RPBE run on Pd7 Se4 (001) surface in P2_12_12 finished: E_ads(O) from RPBE = 1.80 eV, E_ads(C) from RPBE = 2.72 eV, ΔE_C* − ΔE_O* (RPBE) = 0.914 eV
RPBE run on Ga2 Nb5 Sn1 in Fmmm (remark: −2.23 eV and −2.68 eV on other faces) finished: E_ads(O) from RPBE = -2.335 eV
RPBE run on Mo2 Nb1 Ti2 (11-20) surface in R-3m finished: E_ads(O) from RPBE = -2.72 eV, E_ads(C) from RPBE = 0.56 eV, ΔE_C* − ΔE_O* (RPBE) = 3.28 eV
RPBE run on B4 Nb3 in Immm finished: E_ads(O) from RPBE = -1.455 eV
RPBE run on La4Ru in I41/amd, (101) surface finished: E_ads(O) from RPBE = -2.94 eV, CO adsorption energy (RPBE) = -2.31 eV, energy of adsorption of O minus that of CO using the Hammer–Hansen–Nørskov revised PBE (RPBE) functional = -0.63 eV
RPBE run on Al1 Fe5 Ga2 (100) surface in I4/mmm finished: E_ads(O) from RPBE = -0.422 eV
RPBE run on La3 Ni4 Si4 (017) surface in Immm, slab: large finished: E_ads(O) from RPBE = -1.91 eV
RPBE run on As2 C2 Ti1 V3 (0001) surface in P3m1 finished: E_ads(O) from RPBE = -1.00 eV